First-principles data

nitrogen at the [1$\bar{1}$0] tilt Σ3 (112) symmetric coincidence-site-lattice grain boundary in BCC W (one solute atom per 0.74 nm²) was studied in r²SCAN (remark: not checked against measurements), where its free surface segregation energy E$_{seg}$ (bulk W interstitial reference, most stable site on either fracture surface, exothermic negative) equals -3.05 eV.